| Crystal | Symmetry | Functional | Remark | TiIr3–HfIr3 mixing energy (Pm-3m endmembers as reference) [meV atom⁻¹] |
|---|---|---|---|---|
| Hf2TiIr9 | No. 164 | rSCAN | doubtful: it includes the strain energy of another functional's geometry | 8.545 |